First-principles data

PBEsol run on In2BiSbO4 [P2/m] finished: cell volume per atom = 16 Å³ per atom
PET-MAD-S 1.6 (machine-learned potential) run on Rb2Ga2Se3S [P1] finished: cell volume per atom = 31 Å³ per atom
r2SCAN run on Ag8Au2Sn2Bi3Sb [Fmm2] finished: cell volume per atom = 22 Å³ per atom
r2SCAN run on Rb2K2OBr2 [I4/mmm] finished: cell volume per atom = 33 Å³ per atom
r2SCAN run on HfN5Y4 [I4/m, #87] finished: cell volume per atom = 14 Å³ per atom
r2SCAN run on Se4SnTl2Zn [I-42m, #121] finished: cell volume per atom = 28 Å³ per atom
r2SCAN+D3(BJ)-ATM run on Ag2Al4Cu3Ti [Cm, #8] finished: cell volume per atom = 15 Å³ per atom
r2SCAN run on NiPtTiZn [I-4m2, #119] finished: cell volume per atom = 14 Å³ per atom
LDA run on MgAgPdZn [Pmmm] finished: cell volume per atom = 15 Å³ per atom
PBEsol run on CuNb2Ti [P4mm, #99] finished: cell volume per atom = 16 Å³ per atom
PET-OMat-S (machine-learned potential) run on La3Sb2S [P-3m1] finished: cell volume per atom = 32 Å³ per atom
PBEsol run on Pb8Sn2Se6Te3S [Pm] finished: cell volume per atom = 29 Å³ per atom